[DFT-HSE06] MoCuO4-III (P-1), (001) face, terminated by O over O and Mo, from the bulk band edges: ionization potential = 9.68 eV
[DD-RSH-CAM] Zn2MgTe3 (Cc), Te monovacancy (VTe), Wyck. 4a, frac. coords. 0.37 0.24 0.63 (remark: further charges may be stable): ε(+2/0) − Ev = 1.42 eV, Ec − ε(+2/0) = 1.70 eV
[DFT-HSE06] W2SeS3 (P-6m2), (0001) face, terminated by S over W, S, S, W, S and Se, from the bulk band edges: electron affinity (EA) = 3.99 eV
[r²SCAN+rVV10 with HSE06 band edges] InAsS3 (Pnma), interstitial S, in the growth that favours it most (remark: further charges may be stable): E_f(q = +4, EF = E_VBM) = -1.79 eV, E_f(q = +3, EF = E_VBM) = -1.21 eV, E_f(q = +2, EF = E_VBM) = -0.91 eV, E_f(q = +1, EF = E_VBM) = 0.12 eV, E_f(q = 0, EF = E_VBM) = 0.81 eV, E_f(q = -1, EF = E_VBM) = 2.99 eV
[r²SCAN with HSE06 band edges] Ga2Ag2Se3S (C2), antisite Se on the S sublattice (SeS), under the most favorable growth conditions for the defect: E_f(q = 0, EF = E_VBM) = -0.03 eV
[r²SCAN+rVV10] TiTeSe (P21/m): calculated band gap of the monolayer = 0.00 eV
[r²SCAN+rVV10] HgSn3SbP (P21/m), (100) surface, ending in Sn over Hg: specific surface energy = 0.45 J/m2
[r²SCAN with HSE06 band edges] MgSr2H6 (P-3m1), H monovacancy (VH): spectral width of the emission at T = 300 K (h⁺ capture, initial q = 0) = 0.69 eV
[DFT-r2SCAN] AlGaO3 (R32), (01-12) face, terminated by 2 O over GaAl, from the bulk band edges: electron affinity (EA) = 2.27 eV
[r²SCAN with HSE06 band edges] SnCa2 (Pnma), substitutional Li on the Ca site (LiCa), on the 4c site with fractional coordinates (0.16, 0.25, 0.57): acceptor ionization energy (0/−1) = 0.01 eV, Ec − ε(0/−1) = 0.38 eV
[r²SCAN+rVV10] C4H14MnN8O6 (P-1), (121) face, terminated by O over H: displacement of surface oxygen atoms away from the middle of the slab = 0.17 Å
[DFT-r2SCAN] K2AlF5 (P4/mmm), (101) surface, ending in 2 F over KAl, from the bulk band edges: ionization potential = 8.53 eV
[DFT-r2SCAN] BaAg2O2 (I41/amd), (001) surface, ending in half a plane of Ag over O: specific surface energy = 0.86 J/m2
[DFT-r2SCAN] YB6 (Pm-3m), dilute Cu impurity (remark: it replaces Y; with a chemical potential of -3.23 eV for the replaced atom): ΔH_sol (elemental solute reference) = 0.84 eV
[DFT-HSE06] KAsF6 (R-3m), (11-20) surface, ending in 2 F over KAsF2, from the bulk band edges: electron affinity (EA) = 3.28 eV
[DFT-r2SCAN] AlLa4Si3 (Pmm2), (001) face, terminated by La over Si, Si, La and La and, on the other side, terminated by La over Al: average surface energy = 0.66 J/m2, mean direction-averaged surface stress (tensile positive) = 1.2 N/m